Simulation summary

| crystal | symmetry | system | method | remark | ΔE<sub>sub</sub> [eV] |
|---|---|---|---|---|---|
| Pd<sub>5</sub>Zn<sub>6</sub> | C2/m, #12 | substitutional Ag impurity at the Pd site (site 3 of 3), 1-in-15 replacement | MACE-MPA-0 (machine-learned potential) | - | 1.10 |
| ordered Sc<sub>0.25</sub>In<sub>0.5</sub>Al<sub>0.25</sub>N | P2/m, #10 | substitutional C impurity at the N site (next to 2 Al, 3 In and 1 Sc), 1-in-16 replacement | HSE06 | doubtful: it includes the strain energy of another functional's geometry | 3.81 |